Computed values

compound  system  theory  remark  quadrupole coupling C_Q of ¹⁷O [MHz]
underdense amorphous InGaZnO4 of density 5.53 g/cm³  O atom (bonded to 1 In, 1 Ga and 2 Zn at 1.84 to 2.23 Å), pristine structure from quench run 4  LAK on r2SCAN geometries  such values missed their lab check; a learned potential made the glass  -3.07